Compound & Space group & Case & Method & Energy relative to the unstrained cell [meV/atom] & Mean in-plane stress, positive in tension [GPa] \\
\hline
InGa$_{6}$P$_{7}$ & I-4m2, No. 119 & +2% (110) biaxial strain, out-of-plane dimension fixed & PET-OMat-S (machine-learned potential) & 8.566 & 3.040 \\
Pd$_{6}$CuAuIn$_{2}$ & P-1, No. 2 & -0.8% biaxial strain parallel to (001) & PET-OMat-S (machine-learned potential) & 1.568 & -1.970 \\